Task: estimate the ωB97M-V//PBE0-D3(BJ) result for the gas-phase reaction GaH2(OEt) → GaH2(OH) + C2H4 (remark: not checked against measurements).
Answer: ΔH(298 K) of reaction 53.0 kJ mol⁻¹, ΔG_rxn at 298 K and 1 bar 10 kJ mol⁻¹, ΔG_rxn at 500 K and 1 bar -21 kJ mol⁻¹ and ΔG_rxn at 700 K and 1 bar -51 kJ mol⁻¹

Q: What does HSE06+D3(BJ) give for a vacant O site near the amorphous HfO2/monolayer MoS2 interface (within a-HfO2, 5.2 Å beyond interface 1, first shell of 4 Hf) (remark: one site in one model)?
A: The total spin magnetisation in charge state +2 is 0.00 μB and the shortest distance between Hf atoms on opposite sides of the vacancy, charge state +2 is 3.54 Å.

Task: estimate the r2SCAN result for half-Heusler MgNiBi (F-43m).
Answer: a-axis length 6.200 Å
Experimentally, MgNiBi (F-43m) has a = 6.166 Å (cubic fluorite-like).

Q: What does HISS give for V_O in amorphous In-Zn-O (In:Zn = 1:3 at. ratio) (site-averaged, Fermi level at the conduction band minimum (n-type limit), ½O2 reference) (remark: a learned potential made the glass; not checked against measurements)?
A: The charged-state formation energy (q = +2) is 3.86 eV.

Q: What does scalar-relativistic r2SCAN give for an isolated B⁰–Ba⁰ atom pair (lowest-energy state found, zero impact parameter, as a function of c.m. collision energy) (remark: not checked against measurements)?
A: The minimum interatomic separation R_min in a collision at 1000 eV is 0.4155 Å and the minimum interatomic separation R_min in a collision at 3000 eV is 0.2606 Å.

Q: What does transition-state theory on rev-vdW-DF2//r2SCAN+rVV10 give for the reaction HfCl4 → HfCl3* + Cl* at a full inhibitor layer of hexafluoroacetylacetone (enol) (bound by Hhfac → C5HO2F6* + ½ H2; 2.7 per nm²), less one molecule per cell, on bare (111) face of copper (surface cell area 1.48 nm², p = 10 Pa) (remark: not checked against measurements; the inhibitors move aside, over an unknown barrier; with estimated vibrations)?
A: The Arrhenius Ea of the reaction from the adsorbed state at 250 °C is 0.28 eV, the log10 of the rate constant from the adsorbed state in s⁻¹ at 250 °C is 10.5, the lg(k_rev/s⁻¹), T = 250 °C is 11.3 and the log10(r_fwd / s⁻¹) per site at 250 °C, reverse reaction neglected is 3.4.

Task: estimate the B2GP-PLYP-D3(BJ)//ωB97X-D3(BJ) result for the TeF3 + O channel of gas-phase TeOF3 dissociation (remark: not checked against measurements).
Answer: energy required to break the bond at T = 0 K 2.82 eV

Q: What does HSE06-D3//r2SCAN+rVV10 give for SiH4 adsorbed on amorphous SiO2 with 4.1 F per nm² (coverage 0.69 × 10¹⁴ cm⁻², molecular state) (remark: not checked against measurements; one small patch, and a learned potential made the glass; the surface is metastable, as it has a lower form)?
A: The E_ads (negative for stable adsorption) is -0.37 eV.

Task: estimate the r2SCAN+rVV10//rev-vdW-DF2 result for CNH(ads) → NH(ads) + C(ads) on mixed-terminated (Co/Si) CoSi(100) (remark: the same calculation in rev-vdW-DF2 missed its lab check; the slab's lower magnetic state isn't used).
Answer: activation energy from the adsorbed reactant 1.91 eV

Q: What does RPBE//rev-vdW-DF2 give for the reaction COH* → OH* + C* on Sc/Si-terminated ScSi(010) (axes c < a < b) (remark: the program warned about an electronic state; no saddle, as the path falls straight to the products)?
A: The top of the proposed energy profile, referenced to the adsorbed reactant is 0.00 eV.

Task: estimate the B3LYP-D4/C-PCM result for the second transition state in the aqueous cleavage of the Al-O bond of AlF2(H2O)-OAl(OH)2(H2O) (a cluster model of Al2O3) by F⁻ (3 further explicit waters, etchant at 1 mol/L, a path on which the metal first binds the new group; at this point: Al-O breaks).
Answer: r(Al–O_leaving) 2.880 Å and magnitude of the unstable-mode frequency 86 cm-1

Q: What does HSE06 on r2SCAN geometries give for an O atom (bonded to 1 In and 2 Ga; 3.50 Å from the defect) at interstitial H (charge -1; as a hydroxyl; nearest metals In at 2.4 Å, In at 2.5 Å, In at 2.6 Å, Ga at 2.9 Å and In at 2.9 Å) in a-InGaO (In:Ga = 3:1) (remark: such values missed their lab check; a learned potential made the glass; it may ionize in a larger cell; metals trap two of the electrons, and in HSE06 such forms are almost never as stable as charge +1)?
A: The ¹⁷O NMR quadrupolar coupling parameter C_Q is 5.36 MHz.

Task: estimate the rev-vdW-DF2//r2SCAN+rVV10 result for Si0.5Ge0.5(100), with OH on each dimer's Si and H on its Ge, on alternate sides of the row, after replacing 2.4 OH per nm² by Cl (cell area 1.23 nm²) (remark: one random arrangement of the alloy; r2SCAN+rVV10 missed its lab check on level shifts).
Answer: vacuum level offset between the modified and unmodified surfaces (modified minus unmodified), referenced to the bulk-like region of the slab 0.67 eV

Q: What does ωB97X-D3(BJ) give for the abstraction reaction MoOF4 + H → MoOF3 + HF in the gas phase?
A: The reaction entropy ΔSr (298 K, 1 bar) is 72.6 J/(mol K) and the zero-point energy correction to the reaction enthalpy is 14.0 kJ mol⁻¹.

Q: What does LAK with a full core hole on r2SCAN geometries give for an O atom (neighbours Ga at 1.85 Å (which has 4 O), Zn at 1.90 Å (4 O), Zn at 1.97 Å (4 O)) in amorphous mixed oxide of indium, gallium and zinc in the atomic proportions 1:1:4 (defect-free quenched configuration #2, spectral broadening 1 eV, measured ZnO peak used as the energy calibration standard) (remark: not checked against measurements; a learned potential made the glass)?
A: The O K-edge absorption intensity at the top of peak 1 of 2 (as a cross section) is 1.45 Mb and the maximum cross-section σ_max of O K-edge absorption peak 2 of 2 is 0.49 Mb.

Q: What does HSE06 on r2SCAN geometries give for an O atom (neighbours Ga at 1.99 Å (which has 5 O), Ga at 2.15 Å (6 O), In at 2.22 Å (6 O), In at 2.28 Å (5 O); 2.72 Å from the defect) at an O vacancy (charge +1; the missing O was bonded to 3 In and 1 Zn; nearest metals In at 2.1 Å, Zn at 2.2 Å, In at 2.6 Å, In at 3.1 Å and In at 3.3 Å) in amorphous InGaZnO4 (cooled at 3 K/ps) (remark: not checked against measurements; a learned potential made the glass; it may ionize in a larger cell; this form is never the stable one in HSE06)?
A: The isotropic component of the ¹⁷O hyperfine tensor is -64.3 MHz, the smallest-magnitude principal value of the ¹⁷O hyperfine tensor is -58.8 MHz, the principal value of A(¹⁷O) with the second-largest magnitude is -58.9 MHz and the principal ¹⁷O HFCC (largest in magnitude) is -75.2 MHz.

Task: estimate the LAK on r2SCAN geometries result for a Ga atom (neighbours O at 1.81, 1.84, 1.85 and 1.87 Å; nearest metal Zn at 3.07 Å; 2.66 Å from the defect) at interstitial H (charge 0; as H on metal; nearest metals Ga at 1.7 Å, Ga at 2.7 Å, In at 2.9 Å, Ga at 3.0 Å and Ga at 3.1 Å) in amorphous In-Ga-Zn oxide (In:Ga:Zn = 1:2:1) (remark: a learned potential made the glass; the isotropic part lacks core polarization; this form is never the stable one in HSE06).
Answer: isotropic average Tr(A)/3 of the ⁶⁹Ga hyperfine tensor -40.3 MHz, principal value of A(⁶⁹Ga) with the smallest magnitude -37.5 MHz, intermediate-magnitude principal value of the ⁶⁹Ga hyperfine tensor -40.8 MHz and principal value of A(⁶⁹Ga) with the largest magnitude -42.5 MHz

Task: estimate the r2SCAN+rVV10//rev-vdW-DF2 result for solid C2H4Cl6Ge2 (SMILES [Cl][Ge]([Cl])([Cl])[CH2][CH2][Ge]([Cl])([Cl])[Cl]) (molecular crystal, SG P21/c, 2 f.u./primitive cell, hypothetical packing modeled on the Si analog) (remark: the same calculation in rev-vdW-DF2 missed its lab check on differences between like compounds; melting and decomposition are ignored).
Answer: decimal logarithm of the saturated vapour pressure in Pa at 0 °C -1.2, decimal logarithm of the saturated vapour pressure in Pa at 25 °C 0.3, decimal logarithm of the saturated vapour pressure in Pa at 50 °C 1.5, decimal logarithm of the saturated vapour pressure in Pa at 100 °C 3.4 and sublimation temperature at 1 Torr vapor pressure 339 K

Q: What does r2SCAN give for interstitial H near the interface of nitrided SiO2 on 4H-SiC(11-20) (1.5 Å into the 4H-SiC from interface 2, bonded to 1 N at charge +1, bonded to 2 Si at charge -1) (remark: one site in one model; shallow levels aren't counted; its depth differs with its charge)?
A: The equilibrium charge state for EF = E_VBM of 4H-SiC is 1 e and the defect charge state with the Fermi level at the conduction band edge of 4H-SiC is -1 e.

Task: estimate the rev-vdW-DF2 result for an ordered monolayer of the phosphonic acid C12H11O3P (R-PO(OH)2 → RPO3H* + ½ H2, R = biphenyl-4-yl) on W(110) (clean surface) (packing density 4.72 molecules/nm², 2 per supercell) (remark: this kind of calculation missed its lab check; such changes were mostly too negative).
Answer: work function change upon coating -2.63 eV

Task: estimate the r2SCAN-D4/SMD//B3LYP-D4 with no outer waters result for the aqueous conversion of [TiOCl(H2O)4]⁺ (distorted octahedral, singlet) to [TiOCl(H2O)3]⁺ (trigonal bipyramidal, singlet) (balanced by liquid water) (remark: not checked against measurements).
Answer: standard free energy change ΔG° at 25 °C 15.8 kJ mol⁻¹

Q: What does PBEsol give for wurtzite-type GaN with zinc substituted on 8.33% and hafnium on 8.33% of the cation sites (unstressed, disorder represented by a single Ga40Zn4Hf4N48 quasirandom cell) (remark: the same calculation in r2SCAN+rVV10 missed its lab check)?
A: The high-frequency relative permittivity ε∞ perpendicular to c is 6.18 and the ion-clamped dielectric constant parallel to c is 6.45.

Q: What does ωB97M-V//ωB97X-D3(BJ) give for the gas-phase dissociation GaMe(OMe) → GaMe + OCH3 (remark: not checked against measurements)?
A: The energy required to break the bond at T = 0 K is 2.20 eV.

Q: What does r2SCAN + Boltzmann transport with a constant mean free path give for Sc3RhC4 (C2/m) (structure optimized with r2SCAN, axes chosen so that b > a > c) (remark: this method missed its lab check; so anisotropic that a polycrystal's value can lie far from the mean)?
A: The directionally averaged low-field Hall coefficient R0 at T = 295 K is 13.0 ×10⁻¹⁰ m³/C.

Q: What does scalar-relativistic r2SCAN give for an isolated Tl⁰–Pb⁰ atom pair (lowest state found, a positive value means Pb is the positive end of the dipole)?
A: The dipole moment with the atoms 0.45 Å apart is 0.29 D, the dipole moment with the atoms 0.5 Å apart is 0.67 D, the dipole moment with the atoms 0.6 Å apart is 0.47 D, the dipole moment with the atoms 0.7 Å apart is 0.47 D, the dipole moment with the atoms 0.8 Å apart is -0.23 D and the dipole moment with the atoms 0.9 Å apart is -0.89 D.

Q: What does PBE0-D3(BJ)//ωB97X-D3(BJ) give for the electron-induced loss of a singly charged oxygen cation from gas-phase ZrOF leaving neutral ZrF and 2 free electrons (remark: not checked against measurements; a ground state's spin is unsure)?
A: The 0 K thermochemical threshold energy is 21.58 eV.

Task: estimate the ωB97X-D3(BJ) result for the product complex of the gas-phase protolysis NiCp2 + HI → NiCpI + CpH (total spin 1).
Answer: S_rel (298 K, 1 bar, separated reactants as zero) -110.0 J/(mol K), Hirshfeld charge of the first reactant fragment 0.27 e and net spin population on the first reactant fragment 1.87

Task: estimate the HSE06 on r2SCAN geometries result for Cd on Zn's site at the intrinsic stacking fault on (111) in ZnSe (F-43m) (charge 0) (remark: not checked against measurements).
Answer: segregation energy at the site closest to the fault plane (negative = bound) -0.017 eV

Q: What does HSE06 give for an O vacancy near the interface of amorphous HfO2 on amorphous Al2O3 (0.5 Å into the amorphous HfO2 from interface 2, at a site bonded to 1 Al + 3 Hf) (remark: one site in one model; a metastable level; this method missed its lab check; includes rebonding)?
A: The optical (vertical) transition level ε_opt(+1→0) with respect to the valence band maximum of amorphous HfO2 is 5.01 eV, the Franck-Condon relaxation energy in charge state 0 after the vertical transition from +1 is 1.64 eV, the optical (vertical) transition level ε_opt(0→+1) with respect to the valence band maximum of amorphous HfO2 is 1.68 eV, the Franck-Condon relaxation energy in charge state +1 after the vertical transition from 0 is 1.69 eV and the offset ΔQ of the potential energy minima in the configuration coordinate diagram, +1/0 is 16.7 amu^½ Å.

Task: estimate the PBEsol result for Pca2₁ ZrO2 ((001) epitaxial film, in-plane biaxial strain -1%) (remark: not checked against measurements).
Answer: a-axis lattice parameter 5.204 Å, unit-cell dimension along the b axis 5.000 Å and unit-cell dimension along the c axis 5.105 Å

Q: What does r2SCAN + SOC give for LaRhIn2 (Cmcm) (r2SCAN-relaxed structure, a < c < b)?
A: The average Fermi velocity is 5.62 ×10⁵ m/s.

Task: estimate the B2GP-PLYP-D3(BJ)//ωB97X-D3(BJ) result for the gas-phase dissociative ionization e⁻ + SiMe3(nPr) → SiMe2(nPr)⁺ + CH3 + 2 e⁻ (remark: not checked against measurements).
Answer: 0 K thermochemical threshold energy 9.85 eV